clean Mo(110), band of the Ta-Cl stretch of Cl bonded to Mo and Ta (mixed with the symmetric Mo-Cl stretch of Cl bonded to three Mo; one mode per cell) at the reacting site after the step TaCl5 → TaCl4* + Cl*, 1.1 nm² supercell by rev-vdW-DF2 (remark: such values missed their lab check in r2SCAN+rVV10; the product may have lower forms) → ν̃_harm 295 cm^-1
Si(111) with a monolayer of H (one on each outermost Si atom), etch step (*Si)GeHCl2 + H(g) → *Si• + GeH2Cl2(g) (H• breaking the last Ge-Si back bond, from the Ge side), 1.15 nm² supercell by r2SCAN+rVV10 (remark: its k-points omit Γ, so the gap may be too wide) → E_HOMO − E_vac of the slab before reaction -5.54 eV, E_LUMO − E_vac of the slab before reaction -4.11 eV, highest occupied orbital energy ε_HOMO of the slab relative to E_vac (post-step, any volatile product removed) -5.06 eV, slab LUMO energy vs. vacuum after reaction, with any gas-phase product removed -3.94 eV
beta-Ga2O3 in C2/m, Ca on Ga's site next to a vacancy of O, on the O site with 3 Ga neighbours at a mean 1.91 Å and the Ga site with 6 O neighbours at a mean 2.00 Å, net spin 0 μB at charge +1 and 1 μB at charge 0 by DD-r2SCAN (remark: one charge is never the lowest (negative U)) → configuration coordinate displacement ΔQ for the +1/0 transition 9.34 amu^½ Å, largest single-atom relaxation between charge states +1 and 0 1.05 Å
O vacancy capturing one H in amorphous Ga-Sn-O (Ga:Sn = 1:1), defect charge 0, H bridging two Sn at 1.83 and 1.85 Å, H to nearest O 2.55 Å by r2SCAN meta-GGA (remark: a learned potential made the glass) → Q_B(H) -0.44 e
ordered Hf0.5Zr0.5O2 in Pc, #7, Mg_Hf–W_Hf center, polar orthorhombic phase, Hf and Zr in alternate (001) planes, charge +1, spin 1/2, about C1 symmetry, nucleus: W with 7 O at 1.77 to 2.27 Å, part of the defect, 3.77 Å from the atom with the most spin by HSE06 hybrid DFT (remark: transition-metal guests' couplings missed their lab check; the PAW potential made test molecules' isotropic parts too large; the isotropic part lacks core polarization; in a test radical the isotropic part was over 25% off the all-electron value) → tungsten-183 principal hyperfine parameter of least magnitude -0.52 MHz, ¹⁸³W A-tensor principal component with the second-largest absolute value -0.59 MHz, largest-magnitude principal value of the ¹⁸³W hyperfine tensor -0.89 MHz
adsorbed SiH3CH3 on the Ni-terminated δ-phase Ni2Si(100) slab (lattice parameters b < a < c) with a preadsorbed PF3 coverage of 2.9 nm⁻², 1.05 nm² surface supercell by rev-vdW-DF2 (remark: it may split as it lands) → net QTAIM charge on the adsorbate 0.11 e, ΔΦ_ads -0.29 eV, upper end of the adsorbate's harmonic vibrational spectrum 3033 cm^-1
sapphire (Al2O3), Ga_Al–Si_Al center, charge +1, atom: Si with 6 O at 1.75 to 1.88 Å, part of the defect by PBEsol ΔSCF on r2SCAN geometries (remark: such values missed their lab check; the frozen core may make Si's shifts 10 to 20% too large) → Si 2p core-level binding energy shift relative to substitutional Si on the Al site in charge state +1 -0.06 eV
o-HfO2 in Pca21, #29, F_O–Ti_Hf center, charge -1, spin 1, on the O site with 3 Hf at a mean 2.10 Å, about C1 symmetry, nucleus: O with 3 Hf at 2.10 to 2.16 Å and 1 Ti at 2.16 Å, 2.16 Å from the atom with the most spin by HSE06 hybrid DFT (remark: the electron may be partly the host's own) → a_iso(¹⁷O) 2.37 MHz, anisotropic part b of the ¹⁷O hyperfine interaction (A∥ = a_iso + 2b) 0.55 MHz, ¹⁷O NQCC -1.43 MHz, asymmetry parameter η 0.54, atomic spin population (Voronoi partitioning) 0.033 electrons, local s-channel spin population (PAW-sphere projection) -0.001 electrons
tetragonal ordered In0.5Al0.5P in P-4m2, #115, Re_Al defect by r2SCAN with HSE06 band edges → E_ZPL (electron capture, initial charge +1) 1.49 eV, Franck–Condon shift for electron capture at charge +1 0.11 eV, spectral width of the emission at T = 300 K (e⁻ capture, initial q = +1) 0.18 eV
F-covered Rh(100) at a coverage of 7.0 F atoms/nm², starting from the clean surface, removal of one surface atom as RhF3(g), surface unit cell of 1.15 nm² by r2SCAN+rVV10 (remark: not checked against measurements; an upper bound) → minimum removal energy over the sites sampled, any ligands coming from the surface 6.23 eV
gaseous La(NH2)(OiPr)2, name: amidodiisopropoxolanthanum by binary-encounter-Bethe (BEB) theory on Hartree-Fock orbitals with an ωB97M-V threshold (remark: not checked against measurements) → σ_max (total electron-impact ionization) 27.0 Å², electron energy at the peak of the ionisation cross section 78 eV
interface-adjacent H interstitial in the HfO2/GaAs(110) heterostructure, 5.4 Å into the amorphous HfO2 from interface 1, the upper (110) face of GaAs against HfO2, bonded to 1 O at charge +1, bonded to 2 Hf at charge -1, Fermi level at the VBM of GaAs, against H2 molecules by HSE06 hybrid DFT (remark: one site in one model; the H stays a proton, with its electrons on the stack's own atoms; not checked against measurements) → defect formation energy in charge state 0 2.05 eV
clean wurtzite ZnO(10-10), surface Zn atom (bonded to 3 O, and to C of the adsorbate; 0.3 Å above the adsorbate-free surface's top heavy atom) beside the adsorbed product of the step GaMe3 → GaMe2* + Me*, areal coverage of 0.75 per square nanometer by HSE06 ΔSCF on r2SCAN+rVV10 geometries (remark: its lab check passed, but had no case like this; its calibration, in a metal, may not carry over; the product may have lower forms) → Zn 2p3/2 core-level binding energy (CLBE, from the surface's pre-adsorption vacuum level, aligned to one measured peak) 1025.83 eV
the third transition state in the aqueous cleavage of the Si-C bond of SiF3-CH2Cl (a cluster model of a low-k film, as made or after a plasma) by OH⁻, 3 further explicit waters, etchant at 1 mol/L, associative path; at this point: Si-C breaks and H transfer by B3LYP-D4/C-PCM → silicon–carbon separation along the bond to the leaving group 2.424 Å, imag. freq. (abs. value) 1119 cm^-1
V_O with 2 added F near the m-HfO2(001)/a-SiO2 interface, 0.6 Å deep in a-SiO2, measured from interface 1 by r2SCAN meta-GGA (remark: one site in one model; not checked against measurements) → energy released on binding 2 free F atoms at constant charge +2 5.29 eV, energy released on binding 2 free F atoms at constant charge +1 9.15 eV, energy released on binding 2 free F atoms at constant charge 0 11.53 eV, energy released on binding 2 free F atoms at constant charge -1 11.46 eV, energy released on binding 2 free F atoms at constant charge -2 12.28 eV, binding energy (positive if bound) relative to 2 free F atoms (Fermi level at the VBM of monoclinic HfO2) 5.29 eV
Ta(HCl)NCl3* dissociation into TaNCl3* + HCl* on the nitrogen-terminated (10-11) surface of ε-TaN by rev-vdW-DF2 (remark: this method missed its lab check; a reactant or product has no intact minimum) → activation energy from the adsorbed reactant 0.14 eV
Mo impurity in a Σ5(001) twist boundary of FCC Ir, occupying Ir lattice sites, 2.71 solutes per nm² by PBEsol + Landauer transport (remark: the same calculation in r2SCAN missed its lab check on pure metals' clean boundaries; may not be converged) → excess specific resistance relative to the clean boundary 0.117 fΩ m², specific resistance (resistance × area) 0.718 fΩ m², mean probability of electron backscattering at the interface 59.4 %, Landauer conductance per unit area 0.8275 ×10¹⁵ S/m²
amorphous In-Ga-Zn oxide (In:Ga:Zn = 1:1:4), Zn atom (bonded to 4 O; 3.88 Å from the defect) at interstitial H (charge -1; as H on metal; nearest metals Zn at 1.7 Å, In at 2.0 Å, Zn at 2.8 Å, In at 3.3 Å and Zn at 3.4 Å) by LAK on r2SCAN geometries (remark: such values missed their lab check; a learned potential made the glass; usually not the lowest form at this charge) → C_Q (e²qQ/h) of ⁶⁷Zn -28.9 MHz
rutile SnO2 in P42/mnm, #136, Y_Sn defect, total spin moment of 1 μB in the 0 charge state and 0 μB in the -1 charge state by HISS + one-dimensional multiphonon theory with HSE06 coupling (remark: from an extrapolated curve; near or past the s-wave limit, so it only shows fast capture; such values missed their lab check badly, and real capture can be far faster) → hole capture cross section by direct multiphonon emission at 300 K for the defect in charge state -1 1.4e-12 cm²
Si–Si bond-breaking reaction between HF and the silicon model molecule SiH3-SiH3 in H2O solution, 6 extra explicit H2O, [etchant] = 1 M, associative alternative to the lowest pathway found by ωB97M-V/C-PCM//B3LYP-D4 (remark: this method missed its lab check; rough, as a constrained structure stands in for a saddle) → Gibbs free energy barrier at 25 °C (largest rise from the reactants or any preceding minimum) 119.9 kJ mol⁻¹
the gas-phase ligand exchange Zr(CH3)3Cl + Al(CH3)3 → Zr(CH3)4 + Al(CH3)2Cl by collision-limit rate theory on r2SCAN-D4//ωB97X-D3(BJ) (remark: not checked against measurements; no saddle was found, and the real rate may be far lower) → log10 of an upper bound on the high-pressure-limit rate coefficient in cm³ molecule⁻¹ s⁻¹ at 100 °C -14.9, log10 of an upper bound on the high-pressure-limit rate coefficient in cm³ molecule⁻¹ s⁻¹ at 200 °C -13.6, log10 of an upper bound on the high-pressure-limit rate coefficient in cm³ molecule⁻¹ s⁻¹ at 300 °C -12.7, log10 of an upper bound on the high-pressure-limit rate coefficient in cm³ molecule⁻¹ s⁻¹ at 400 °C -12.0
In at the Σ11 (332)[1-10] symmetric tilt grain boundary in fcc Cu, one solute atom per 1.20 nm² by r2SCAN meta-GGA (remark: only its sign was checked against measurements) → Rice-Wang strengthening energy per solute atom (positive = strengthening, negative = embrittling), solute in its most stable site on either fracture surface -0.65 eV, solute-induced change in work of separation, with the solute at its most stable site on either fracture surface -0.09 J/m2
Ru growth on Ru(0001) by thermal ALD with Ru(hfac)2(CO)2 and N2H4 pulses, in that order, doses: 10 Pa for 2 s then 100 Pa for 10 s, with 5 s purges, hfac: hexafluoroacetylacetonate by a mean-field microkinetic model on rev-vdW-DF2 (worse than guessing on published processes) (remark: this model missed its lab check; the model has no sink for the precursor's carbon, so any that stays limits growth; self-limited growth) → net Ru gain per ALD cycle at a substrate temperature of 300 °C 0.36 atoms/nm², net Ru gain per ALD cycle at a substrate temperature of 400 °C 0.41 atoms/nm²
α-cristobalite SiO2(101) with 4.9 single silanols per nm², reaction O-In(NMe2)2* + H2O → O-In(NMe2)(OH)* + HNMe2 (co-reactant's ligand exchange; following O-H* + In(NMe2)3 → O-In(NMe2)2* + HNMe2; the grafted In is bonded to one O and one OH of the surface), 1.63 nm² cell by r2SCAN+rVV10 (remark: the starting surface has a lower form) → saddle-point distance R(In···O) of the bond formed in the reaction 2.46 Å, saddle-point distance R(H···O) of the bond formed in the reaction 2.11 Å, saddle-point distance R(H···N) of the bond formed in the reaction 1.46 Å, transition-state O-H bond length, shorter of the two bonds broken 0.98 Å, transition-state O-H bond length, longer of the two bonds broken 1.10 Å, TS bond length of the scissile In-N bond 2.12 Å
the reaction SiHCl3* → SiHCl2* + Cl* on Si-terminated C54-TiSi2(111) precovered with 4.4 CH3CH(CH3)O per nm², 1.36 nm² cell by harmonic transition-state theory on r2SCAN+rVV10//rev-vdW-DF2 (remark: the same calculation in rev-vdW-DF2 missed its lab check on clean surfaces' barriers; the surface itself rearranges; the layer rearranges into a higher form than its reference, and a lower one may exist; an adsorbed state may be short-lived; the layer has a lower arrangement that the search missed; counts from the reactant's rearranged layer; the search may have missed a lower arrangement of the layer; the barrier may be too low, as DFT didn't follow the whole path; a lower path may have been missed) → log10(k_rev/s⁻¹) at 300 °C, per site at unit coverages 5.2
the reaction SiH3Cl* → SiH3* + Cl* on Co/Si-terminated CoSi(100) precovered with 8.5 Cl per nm², 1.17 nm² cell by rev-vdW-DF2 (remark: this method missed its lab check on clean surfaces' barriers; the saddle has no imaginary mode on a rigid slab; the layer rearranges into a higher form than its reference, and a lower one may exist) → transition-state energy referenced to the vapor-phase reactant 2.97 eV
hydroxylated monoclinic ZrO2(-111), with 4.5 bridging OH per nm², C atom (bonded to 3 H and O; one of 3 alike) of intact adsorbed Si(nPr)(OMe)3, coverage 0.75 per nm² by PBEsol ΔSCF on r2SCAN+rVV10 geometries (remark: its lab check passed, but had no case like this; a bond of the surface opens) → C 1s core-level binding energy (CLBE, from the surface's pre-adsorption vacuum level, aligned to one measured peak) 291.58 eV
gaseous Mn(CF3)(CO)4, name: tetracarbonyl(trifluoromethyl)manganese by binary-encounter-Bethe (BEB) theory on G0W0 levels//ωB97X-D3(BJ) (remark: not checked against measurements) → ionization rate constant K_iz for Maxwellian electrons at T_e = 2 eV 3.1e-16 m³/s, ionization rate constant K_iz for Maxwellian electrons at T_e = 3 eV 2.4e-15 m³/s, ionization rate constant K_iz for Maxwellian electrons at T_e = 5 eV 1.7e-14 m³/s, ionization rate constant K_iz for Maxwellian electrons at T_e = 10 eV 1e-13 m³/s
amorphous mixed oxide of indium, gallium and zinc in the atomic proportions 2:1:3, In atom (bonded to 5 O; to 6 O without the defect; 3.85 Å from the defect) at an O vacancy (charge +2; the missing O was bonded to 1 Ga and 3 Zn; nearest metals Zn at 2.3 Å, Zn at 2.4 Å, Zn at 2.6 Å, Ga at 3.0 Å and Zn at 3.4 Å) by LAK on r2SCAN geometries (remark: such values missed their lab check, which had only other elements; a learned potential made the glass) → ¹¹⁵In quadrupole coupling C_Q (eQV_zz/h) -356 MHz
Y-doped InP (F-43m, 6.1×10²⁰ cm⁻³, 3.12% of In sites substituted), neutral dopants in a periodic supercell, lattice constants fixed at the undoped r2SCAN+rVV10 values, without SOC by HSE06 on r2SCAN geometries (remark: this method missed its lab check) → computed doping-induced band gap change between the host-like band edges 0.117 eV
cubic W in Pm-3n, #223, interstitial I (I_i) diffusion, highest saddle point for 3D diffusion, I coordinated by 10 W, host W displaced from lattice sites by r2SCAN meta-GGA (remark: rough, from a coarse k-mesh) → relaxation volume ΔV_rel 29.6 Å^3
La–Ce co-doped polar o-phase Hf0.5Zr0.5O2 (Pca2_1) with La on 6.25% and Ce on 3.12% of cation sites, compensated by vacancies on 1.56% of O sites, stress-free, single Zr15Hf14La2CeO63 special quasirandom structure, collective polarization reversal through the nonpolar tetragonal intermediate by r2SCAN meta-GGA (remark: not checked against measurements; the tetragonal structure is distorted) → energy barrier for polarization reversal 48.6 meV per formula unit, ΔE between final and initial polarization states, E_final − E_initial, with dopants kept on their original sites 32.6 meV per formula unit, ½ΔP on switching, c-axis component 43.5 μC/cm2